Formula; Symmetry; Theory; Result
Au7Sb3; Immm; r2SCAN; "imaginary part of the interband dielectric function at 0.5 eV 115; imaginary part of the interband dielectric function at 0.75 eV 79; imaginary part of the interband dielectric function at 1 eV 63; imaginary part of the interband dielectric function at 1.25 eV 50; imaginary part of the interband dielectric function at 1.5 eV 34; imaginary part of the interband dielectric function at 2 eV 20"
VF3; I41/a; HSE06; calculated bandgap 3.00 eV
EuCdSn; P6_3mc; r2SCAN+U; mean atomic spin moment of europium including its induced spin density 7.01 μB
K3FeO4; Pnma; r2SCAN+U; "number of 3p electrons per potassium atom in filled states 5.9; potassium 3p band centre (filled states only, valence band top at zero) -13.02 eV; number of 3d electrons per iron atom in filled states 5.7; iron 3d band centre (filled states only, valence band top at zero) -5.32 eV; number of 2p electrons per oxygen atom in filled states 5.0; oxygen 2p band centre (filled states only, valence band top at zero) -2.72 eV"
KFe2PdBr8; Cm; r2SCAN+U+rVV10; "distance between the nearest iron and bromine atoms 2.33 Å; distance between the nearest palladium and bromine atoms 2.58 Å; distance between the nearest potassium and bromine atoms 3.25 Å"
La6PdIn3; P2_1/m; r2SCAN; mean atomic volume 30.6 A^3/atom
Rb4Y3PaSe8; R-3m; r2SCAN+rVV10; E_f -1.90 eV/atom
V2Mo2Al; C2/m; r2SCAN; "⟨V_Bader⟩(V) 11.8 Å^3; ⟨V_Bader⟩(Mo) 18.9 Å^3; ⟨V_Bader⟩(Al) 11.2 Å^3"
Ca6Te5Se; C2/m; r2SCAN+rVV10; mean atomic volume 30.9 A^3/atom
Sr2In; Pnma; r2SCAN; mean atomic volume 39.4 A^3/atom
Mg2TeS; I-42d; r2SCAN+rVV10; "effective mass of conduction electrons within the a–b plane 0.26 m_0; effective electron mass in the c direction 0.26 m_0"
Sr2Rh3AuBi4; P-4m2; r2SCAN+rVV10; "Sr-4d N(E_F) per eV per Sr atom 0.42; Rh-4d N(E_F) per eV per Rh atom 0.80; Au-5d N(E_F) per eV per Au atom 0.13; Bi-6s N(E_F) per eV per Bi atom 0.062; Bi-6p N(E_F) per eV per Bi atom 0.48"